Calculated properties

Q: What does DFT-HSE06 give for monoclinic TaCu intermetallic [P2_1/m]?
A: The calculated E_gap is 0.00 eV.

Task: estimate the HISS result for tetragonal CoCuAuNi2 intermetallic [P4mm] (+1.6% (001) biaxial strain).
Answer: calculated E_gap 0.00 eV

Task: estimate the DFT-HSE06 result for tetragonal copper manganese hafnium sulfide Cu2MnHfS4 [I-42m] (-1% (010) biaxial strain).
Answer: calculated E_gap 2.71 eV

Task: estimate the WC result for monoclinic silver sulfide Ag2S [C2/m] (at the lattice parameters of In2S).
Answer: calculated E_gap 0.00 eV
Experimentally, unstrained Ag2S (P21/c) has a band gap of 1.1 eV (approximate value).